Calculated properties

According to r2SCAN+U, NiPdTeO$_6$ (space group P4$_2$nm, tetragonal) has a main component V$_{zz}$ of the EFG tensor at Ni of -0.83 ×10²¹ V/m², an asymmetry parameter of the electric field gradient at Ni of 0.38, an absolute value of the nuclear quadrupole coupling constant of nickel of 3.27 MHz, a frequency of the uppermost Ni NQR line of 1.67 MHz, a main component V$_{zz}$ of the EFG tensor at Te of -2.51 ×10²¹ V/m² and an asymmetry parameter of the electric field gradient at Te of 0.68.